DFT results

Calculations on CF₄ in Cmc2₁ with HSE06+D3 yield a density of 2.114 g/cm³, a mean distance to the nearest neighbour of 1.325 Å, a lattice constant a of 7.540 Å, a lattice constant b of 7.891 Å, a lattice constant c of 4.646 Å and a mean distance from the F site to its first shell of neighbours of 1.326 Å.

With PBEsol, we obtain for Pu in Fm-3m (remark: not the ground state) a density of 19.45 g/cm³, a mean distance to the nearest neighbour of 3.089 Å, a lattice constant a of 4.368 Å and a shortest distance from Pu to another atom of 3.089 Å. In the lab, Pu (alpha, P21/m) shows a density of 19.8 g/cm³ (298 K).

Calculations on Cd₂BiPSe₆ in Cmc2₁ with PBEsol yield a density of 5.756 g/cm³, a mean distance to the nearest neighbour of 2.460 Å, a lattice constant a of 11.13 Å, a lattice constant b of 13.70 Å, a lattice constant c of 7.101 Å and a mean distance from the Se site to its first shell of neighbours of 2.612 Å.

With PBEsol, we obtain for InSbTe₄ in P1̄ a density of 6.889 g/cm³, a mean distance to the nearest neighbour of 3.004 Å, a lattice constant a of 9.299 Å, a lattice constant b of 9.379 Å, a lattice constant c of 10.24 Å and a mean distance from the Te site to its first shell of neighbours of 3.038 Å.